We ran HSE on AlK₂F₆ (10-10) [P-3m1, no. 164] (film thickness 9.7 Å) (remark: doubtful: a missing or small moment may come from starting with too little spin, or none) and found that its density of states within about 0.2 eV of the Fermi level is 0.736 states/eV per atom.
When Al₂Pt₃Nb (101) [P4/mmm, no. 123] (film thickness 10.9 Å) is calculated with GGA-PBEsol, the work function is 4.61 eV.